Computed values

tetragonal CaPbTe2 (#123), ion: Pb, by: vacancy, directions: 1 by a search for hops corrected in HSE06 (with a learned potential, which alone relaxed some or all structures) => Pb vacancy migration barrier along the lowest-energy path (HSE06) 1.90 eV